m-HfO₂(1̄11) surface with mixed hydroxylation, 2.3 bridging and 2.3 terminal OH per nm², reaction O-Hf(MeCp)2(OMe)* + H2O → O-Hf(MeCp)2(OH)* + MeOH (co-reactant's ligand exchange; following O-H* + Hf(MeCp)2Me(OMe) → O-Hf(MeCp)2(OMe)* + CH4; the grafted Hf is bonded to one O of the surface), 1.31 nm² surface cell; RPBE//r2SCAN+rVV10 (remark: r2SCAN+rVV10 missed its lab check on barriers; a higher saddle may lie on the way; the barrier may be largely the molecule's release from another site); activation energy from the adsorbed state: 1.00 eV; ETS relative to separated reactants: 0.48 eV; barrier for the back reaction of the adsorbed products: 0.67 eV
β-Si₃N₄(0001) with NH₂ and NH coverages of 6.0 and 6.0 nm⁻², etch step (*N)2(*NH)Hf(NH2) + HF(g) + H2O(g) → (*N)2(*NH)HfF + H2O(g) + NH3(g) (HF replacing NH2, with H2O as the proton's relay; Hf in place of the reacting Si atom; the site also has a dative bond to *NH), 1.50 nm² surface cell; rev-vdW-DF2//r2SCAN+rVV10 (remark: r2SCAN+rVV10 missed its lab check on barriers; a barrierless path may exist; a higher saddle may lie on the way; the saddle covers only a later part of the step; the saddle may be that of another motion); E_act (measured from the beginning of the reaction pathway): 0.34 eV; TS energy relative to isolated reactants: -2.01 eV; overall energy barrier (largest increase from any state to a subsequent one, including desorption): 1.01 eV
Si(001) surface with a 2×1 surface unit cell and H termination, reaction SnCl4(g) + H* → SnCl3* + HCl(g) (exchange with a surface group; the two bonds swap partners) at a surface Si atom, 2.36 nm² surface cell; RPBE//r2SCAN+rVV10 (remark: not checked against measurements; a higher saddle may lie on the way; other bonds change too); activation energy from the adsorbed state: 1.43 eV; ETS relative to separated reactants: 1.82 eV; barrier for the back reaction of the adsorbed products: 1.53 eV; overall energy barrier including desorption (largest rise from any state to a later one): 1.82 eV
H-terminated Si₀.₅Ge₀.₅(100)-(2×1) with one H per dimer atom, etch step (*Si)GeH3 → *SiH + GeH2(g) (GeH2 leaving; once the site has reacted with 2 H2), cleaving the 1.53 and 2.39 Å bonds of the Ge initially bound to H (1.53, 1.53, 1.54 Å) and Si (2.39 Å), 1.22 nm² slab cell; rev-vdW-DF2//r2SCAN+rVV10 (remark: r2SCAN+rVV10 missed its lab check on barriers; a lower path may exist; one random arrangement of the alloy; the products lie above the transition state; the saddle covers only part of the step); activation energy barrier: 1.17 eV; overall energy barrier (largest increase from any state to a subsequent one, including desorption): 1.87 eV